First-principles data

| formula | symmetry | system | functional | remark | highest phonon wavenumber at q = 0 (without LO–TO splitting) [cm-1] |
|---|---|---|---|---|---|
| orthorhombic In₃AlN₃Sb | Pmm2 | - | DFT-LDA | without LO-TO splitting | 573 |
| orthorhombic CaTa₂O₆ (calcium metatantalate) | Imm2 | - | r2SCAN meta-GGA | without LO-TO splitting | 956 |
| tetragonal YZrTaO₆ | P4₂nm | - | DFT (PBEsol) | without LO-TO splitting | 808 |
| Cu2CrS4 | I-42m | at 8 GPa | rVV10 | without LO-TO splitting | 472 |
| rhombohedral Ag₃AuSe₂ | R32 | uniaxial [112̄0] strain of -2% | r2SCAN meta-GGA | without LO-TO splitting | 202 |
| tetragonal AgCuGa₂Se₄ | I4̄2m | - | DFT (PBEsol) | without LO-TO splitting | 254 |
| orthorhombic SnSi₅C₆ | Pmm2 | - | DFT (PBEsol) | without LO-TO splitting | 880 |
| wurtzite magnesium selenide | P6₃mc | -1% biaxial strain parallel to (0001) | PBEsol+D3(BJ) | without LO-TO splitting | 309 |
| YZrF6 | Fm-3m | on the lattice of ScZrF6 | SevenNet-0 (machine-learned potential) | without LO-TO splitting | 570 |
| CsRb2MgBr5 | Immm | +0.75% biaxial strain in the (100) plane | r2SCAN meta-GGA | without LO-TO splitting | 235 |
| cubic LuCu₄In | F4̄3m | +2.4% biaxial strain parallel to (001) | PET-MAD-S 1.6 (machine-learned potential) | without LO-TO splitting | 269 |
| rhombohedral Mg₂Pb₂SnS₅ | R3m | uniaxial [0001] strain of -1.2% | DFT (PBEsol) | without LO-TO splitting | 314 |